First-principles data

InAl2Bi3 (P3m1) | GGA-PBEsol | V/N: 33.9 A^3/atom
Hf5CrIn2 (I4/mcm) | GGA-PBE | V/N: 21.4 A^3/atom
BaPbTi2O6 (P4/mmm), on the lattice of BaPbZr2O6 | r²SCAN (remark: doubtful) | hole effective mass m_h* harmonically averaged over directions: 1.655 m_0
B-phase VO2 | GGA-PBEsol | density of states within about 0.4 eV of the Fermi energy: 0.432 states/eV per atom | spin polarization ratio near the Fermi energy: 85.53 % | largest atomic spin magnetic moment: 1.110 μ_B
NiPd3Si8 (Pmmm, orthorhombic), fixed Co3NiSi8 cell | GGA-PBEsol (remark: doubtful: the average over energy may be far from the value at the Fermi level itself, and can even change the other way) | density of states within about 0.4 eV of the Fermi energy: 0.266 states/eV per atom
RuSrO3 (Imma, orthorhombic) | GGA-PBEsol | calculated band gap E_g: 0.00 eV; vs measured: RuSrO3 (phase not stated): band gap 0 eV (metallic, no gap)
CuAg2TeS3Br (Cm) | GGA-PBE (remark: doubtful) | ⟨ε_∞⟩: 8.586
PtLi2F6 (P4_2/mnm, tetragonal), +2% isotropic strain within the (001) plane | GGA-PBEsol | lowest optical phonon frequency at Γ (imaginary shown as negative): 58.29 1/cm | ⟨ε_∞⟩: 2.657 | static refractive index n(0) averaged over directions: 1.630 | extraordinary minus ordinary refractive index: 0.060; vs measured: unstrained PtLi2F6 (P42/mnm): refractive index 1.61 (single crystal, middle principal value)
CoCdO3 (P4/mmm, tetragonal), input structure in space group P4/mmm | LDA+U | density of states within about 0.4 eV of the Fermi energy: 0.459 states/eV per atom | spin polarization ratio near the Fermi energy: -53.28 % | largest atomic spin magnetic moment: 1.911 μ_B
AgRe4 (I4/mmm, tetragonal) | LDA | density of states within about 0.2 eV of the Fermi energy: 1.006 states/eV per atom
AlInB2N4 (P3m1, trigonal) | LDA | formation energy: -0.71 eV atom⁻¹
RuFe3Si4 (R3), +0.5% biaxial strain in the (0001) plane | GW (G0W0@PBE) (remark: doubtful: the k-points may have missed a band edge, or a crossing of bands) | calculated band gap E_g: 0.18 eV
Cd3Mg4O7 (Imm2) | GGA-PBEsol | calculated band gap E_g: 1.17 eV
scheelite WSrO4 (I4_1/a, tetragonal) | MACE-MPA-0 (machine-learned potential) | V/N: 15.4 A^3/atom
W2GeSi3 (Amm2, orthorhombic), +1.5% isotropic strain within the (100) plane | PET-OMAD-S (machine-learned potential) | V/N: 14.1 A^3/atom
Ti4S3Se4Te (P3m1, trigonal) | GFN1-xTB (tight binding) (remark: doubtful: it relaxed to a cell whose proportions differ from the given one's by over 8%; without LO-TO splitting) | highest optical phonon frequency at Γ: 352 1/cm
MnNi3O4 (P2/m), +2% biaxial strain in the (001) plane | r²SCAN | magnetization M: 0.00 μ_B/atom
Li2MnFeO4 (P2), -1.5% biaxial strain in the (001) plane, other dimensions held | PET-OMat-S (machine-learned potential) | E_strained − E_unstrained: 3.808 meV/atom | ⟨σ_∥⟩ (tension positive): -4.458 GPa
Zn2STe (P3m1, trigonal), P3m1 atomic arrangement with 38% mixed pairs | PET-MAD-S 1.6 (machine-learned potential) | E − E(P3m1 order, 25% unlike pairs): 1.420 meV/atom
Cd4SSe2Te (Pmm2) | GGA-PBE (remark: doubtful: it includes the strain energy of another functional's geometry) | formation energy: -0.57 eV atom⁻¹
MoWTa2C4 (Amm2, orthorhombic) | PET-OMat-S (machine-learned potential) | shear modulus (VRH average): 186.8 GPa | Young's modulus (Voigt–Reuss–Hill average): 468.0 GPa | isotropic Poisson ratio (VRH): 0.253 | longitudinal sound speed in the polycrystalline material: 6.587 km s⁻¹ | v_t (polycrystal): 3.789 km s⁻¹ | Debye temperature from elastic constants: 563.3 K
Co3TaTi2 (Cm, monoclinic), -0.8% [001] uniaxial strain | r²SCAN | unit cell dimension a: 11.31 Å | b-axis length: 3.691 Å | c: 7.672 Å | density: 9.404 g/cm³ | mean nearest-neighbour (NN) spacing: 2.452 Å | min. Co–1NN distance: 2.383 Å
PtSSe (C2/m, monoclinic), biaxially strained by +4.5% in the (010) plane, cell otherwise fixed | PBE+D3(BJ) | mean nearest-neighbour (NN) spacing: 2.461 Å | min. S–1NN distance: 2.424 Å | maximum first-shell bond length around sulfur: 2.439 Å
Sn4ZrS10 (P-3m1, trigonal) | PBE+D3(BJ) (remark: without LO-TO splitting) | highest optical phonon frequency at Γ: 354 1/cm
AlIn2P2As (P3m1, trigonal) | LDA | Debye temperature from elastic constants: 323.2 K
PrAu2Al2 (P4/nmm), +1.5% biaxial strain in the (110) plane | GGA-PBEsol | V/N: 20.0 A^3/atom
NiRhMnGe (F-43m, cubic) | RPBE | density of states within about 0.2 eV of the Fermi energy: 0.839 states/eV per atom | average band velocity magnitude at E_F: 3.493 10⁵ m/s | spin polarization ratio near the Fermi energy: -35.86 % | largest atomic spin magnetic moment: 3.793 μ_B
Zr2CaPbO6 (R3m, rhombohedral) | GGA-PBE (remark: doubtful) | average electron effective mass: 0.50 m_0
Mg2PBr (R3m, rhombohedral), -3% isotropic strain within the (11-20) plane | SevenNet-0 (machine-learned potential) | E_strained − E_unstrained: 6.065 meV/atom | ⟨σ_∥⟩ (tension positive): -1.207 GPa
MnNa2F6 (Fm-3m, cubic) | GGA-PBEsol | V/N: 12.5 A^3/atom
HfZrSe6, sheet, +1% biaxial strain in its plane | LDA+SOC (remark: doubtful) | electron affinity χ: 5.20 eV
Al2AsSb (R3m, rhombohedral), under +1.2% shear between [0001] and [1-100] | SCAN | calculated band gap E_g: 0.81 eV